Computed values

1. Nb₃AlC (Cmcm, no. 63), dilute Co solute: DFT (PBEsol) heat of solution of Co on Al's site 0.51 eV, heat of solution of Co on Al's site at saturation 1.61 eV, change of volume by one atom of Co on Al's site -4.3 Å³